Computed values

MoCl4 adsorbed on Mo(110) precovered with 10.7 CO per nm², 1.12 nm² cell | RPBE//rev-vdW-DF2 (remark: the same calculation in rev-vdW-DF2 missed its lab check on clean surfaces; it may split as it lands; a ligand has nearly left the adsorbed molecule) | adsorption energy E_ads (negative = bound) 1.16 eV
SiMe3(NMe2) adsorbed on GaN(10-10), with one NH2 on each top Ga and one H on each top N, coverage 1.01 per nm², intact | HSE06-D3//r2SCAN+rVV10 (remark: not checked against measurements) | adsorption energy (negative if bound) -0.65 eV
HCHO on Ru(0001) precovered with C8H12 (1,5-cyclooctadiene) at 1.3 per nm², 1.59 nm² cell, cod: 1,5-cyclooctadiene | r2SCAN+rVV10//rev-vdW-DF2 (remark: the same calculation in rev-vdW-DF2 missed its lab check on clean surfaces) | adsorption energy E_ads (negative = bound) -1.65 eV
(CH₃)₃CNH₂ adsorbed on Ir(111) already carrying 7.8 CO adsorbates per square nanometre, 1.03 nm² cell | rev-vdW-DF2 (remark: this method missed its lab check on clean surfaces; the layer rearranges into a higher form than its reference, and a lower one may exist) | adsorption energy E_ads (negative = bound) -0.84 eV | change in adsorption energy relative to the clean surface (positive = weaker binding) 0.74 eV
H2 adsorbed on Rh(211) precovered with 5.6 Cl per nm², 1.07 nm² cell | r2SCAN+rVV10//rev-vdW-DF2 (remark: the same calculation in rev-vdW-DF2 missed its lab check on clean surfaces; the slab's lower magnetic state isn't used) | adsorption energy E_ads (negative = bound) -0.44 eV
Pt(MeCp)Me3 adsorbed on amorphous HfO2 with 6.7 F per nm², coverage 0.84 per nm², intact | rev-vdW-DF2//r2SCAN+rVV10 (remark: not checked against measurements; one small patch, and a learned potential made the glass; the surface is metastable, as it has a lower form) | adsorption energy (negative if bound) -0.93 eV